First-principles data

crystal	space group	case	theory	remark	result
monoclinic Ni3Cd2Sn2	C2/m	(001) face, 14.7 Å thick	DFT-PBE	-	density of states within about 0.2 eV of the Fermi energy 0.679 states/eV per atom
CuAuSn	-	(001) film, about 13 Å thick ({001} on the underlying tetragonal axes), with In for the outermost Sn	PW91	doubtful	density of states within about 0.2 eV of the Fermi energy 0.399 states/eV per atom
LaNiBP	P4/nmm	(100) surface, 12.1 Å film	DFT-PBE	-	density of states within about 0.2 eV of the Fermi energy 0.382 states/eV per atom
Bi2Te3-type In2Te3	-	2D sheet, 3L	r2SCAN+D4	-	density of states within about 0.2 eV of the Fermi energy 0.258 states/eV per atom
hexagonal ordered TiSe0.5S0.5	P-6m2	(11-20) face, 11.5 Å thick	PW91	-	density of states within about 0.2 eV of the Fermi energy 0.786 states/eV per atom
tetragonal AlSb	I-4m2	(100) face, 10.9 Å thick	PW91	-	density of states within about 0.2 eV of the Fermi energy 0.429 states/eV per atom
C40 VSi2	P6222	(0001) surface, 10.5 Å film	DFT-r2SCAN	-	density of states within about 0.2 eV of the Fermi energy 0.413 states/eV per atom; spin polarisation near the Fermi level -11.08 %; maximum site-projected spin moment 1.376 μ_B
hexagonal ordered Ta0.5Nb0.5N	P-6m2	-	DFT-PBE	-	density of states within about 0.2 eV of the Fermi energy 0.196 states/eV per atom; average electron speed at the Fermi level 4.258 10⁵ m/s; isotropic shear modulus μ (Hill approximation) 208.6 GPa; E_Hill 516.1 GPa; stiffness matrix element C11 615.6 GPa; stiffness matrix element C12 208.0 GPa